The reaction [C6H6N]* + MoF6 → F* + [C6H6N]MoF5* at a full inhibitor layer of aniline (bound by aniline → C6H6N* + ½ H2; 2.7 per nm²) on clean W(110) (1.48 nm² supercell) was studied in r²SCAN+rVV10 (remark: an unconfirmed saddle), where its length of the reacting Mo–N bond in the transition-state structure equals 2.48 Å, its length of the reacting Mo–F bond in the transition-state structure equals 3.45 Å, its length of the reacting F–W bond in the transition-state structure equals 2.32 Å and its length of the reacting N–W bond in the transition-state structure equals 2.38 Å.